[r²SCAN+rVV10] HfMnAs in No. 62, (210) face: surface energy = 1.67 J/m²
[r2SCAN meta-GGA] hexagonal NbSi2, (10-13) face: surface energy = 2.28 J/m²
[DFT (PBEsol)] Co4AlGe3 in No. 146, (21-31) face: surface energy = 1.96 J/m²
[r²SCAN+rVV10] Ti3Cd3O in No. 227, (210) face: surface energy = 1.32 J/m²